BaBi2O6 (P-31m, trigonal), Bi vacancy by HSE06 => triple donor level (3+/2+) above Ev 1.17 eV, triple donor level (3+/2+) below Ec 1.64 eV, double donor level (2+/+) above Ev 1.27 eV, double donor level (2+/+) below Ec 1.54 eV, donor level (+/0) above Ev 1.99 eV, donor level (+/0) below Ec 0.83 eV
Rb2Ni(H2P2O7)2·2H2O (P-1, triclinic), (010) facet, terminated by half a plane of O, with H and O beneath, from the bulk band edges by r²SCAN+U => E_vac − E_CBM 2.66 eV
monoclinic O2Zr, pair made of Ga incorporated on the Zr sublattice and Mg incorporated on the Zr sublattice by PBE0 => pairing energy (Ga_Zr^{-} + Mg_Zr^{2-} → (Ga_Zr–Mg_Zr)^{3-}, isolated defects minus complex) -0.16 eV
NbReSi (Ima2, orthorhombic), (101) facet, ReSi-terminated, with NbRe beneath and, on the other side, terminated by 2 Si, with 2 Nb beneath by r²SCAN => average surface energy of the two slab faces 2.26 J m⁻², average isotropic surface stress (positive = tensile) 2.0 N/m
zincite (OZn), pair made of Al incorporated on the Zn sublattice and Al incorporated on the Zn sublattice by PBE0 => pairing energy (Al_Zn^{+} + Al_Zn^{+} → (Al_Zn–Al_Zn)^{2+}, isolated defects minus complex) -0.60 eV
rhombohedral CuFeO2, (01-15) facet, terminated by half a plane of Cu, with O beneath, from the bulk band edges by r²SCAN+U => VBM depth below vacuum 4.98 eV
Mg2Cd3Se5 (I-4m2), Mg vacancy by r²SCAN+rVV10 with HSE06 band edges => double acceptor level (-/2-) above Ev 1.24 eV, double acceptor level (-/2-) below Ec 1.01 eV
As2Sb (C2/m, monoclinic) by r²SCAN+rVV10 => shortest As–As distance 2.47 Å, shortest Sb–As bond length 2.73 Å
Te0.973O0.027 (P3121), random alloy by r²SCAN+rVV10 => mixing enthalpy ΔH_mix -17.2 meV/atom, mixing enthalpy interaction parameter -0.661 eV per shared site, crystal density 6.14 g/cm³, relative volume of mixing ΔV_mix/V_Vegard 0.7 %
bixbyite O3Sc2, vacancy-mediated Be diffusion on the Sc sublattice, q=-4 by HSE06 (remark: The guest and the vacancy have formal charges of one sign, so they may repel, and be kept together only by the definition) => migration energy (Em) for three-dimensional transport 2.31 eV
As2Ru3Ti2 (R3m, rhombohedral), (10-11) facet, Ti-terminated, with Ru, As, Ru, Ti and Ru beneath by r²SCAN => work function φ 3.27 eV
wurtzite GaN, interstitial Hf diffusion, q=+2 by RPA+ on HSE06's orbitals (remark: In r2SCAN a form with the displaced host atom further from the guest, or the host further rearranged, lies up to 0.1 eV below the lowest compact form; this method missed its lab check) => hopping barrier within the (0 0 1) plane 1.75 eV
MgO (Fm-3m, cubic), pair made of N incorporated on the O sublattice and a Mg vacancy by HSE06 (remark: N_O–v_Mg(+5) may not be converged; N_O–v_Mg can rearrange into a lower defect; shallow levels aren't counted) => maximum stable charge 5 e
Ba3LiO9Ru2 (Cmcm, orthorhombic), (010) facet, Ba-terminated, with half a plane of Li2O2 and 4 O beneath by r²SCAN => direction-averaged surface stress (tensile positive) 0.5 N/m
thortveitite (Sc2Si2O7) (C2/m), Sc vacancy by r²SCAN with HSE06 band edges => zero-phonon line for electron capture in charge state -2 3.65 eV, dFC (electron capture, initial charge state -2) 1.41 eV, mean phonon energy Eph for capture of an electron by the -2 charge state 77 meV, lower-bound estimate of the Huang–Rhys parameter S for electron trapping in charge state -2 18.3, classical electron capture barrier for charge state -2 0.89 eV, peak photon energy emitted if electron capture by the -2 charge state is radiative 2.24 eV
C2Nb3Sn2Zr (P3m1, trigonal), (10-10) facet, terminated by Sn (out of Nb2Sn), with ZrNb (out of ZrNbSn) and 2 C beneath by r²SCAN => work function φ 3.62 eV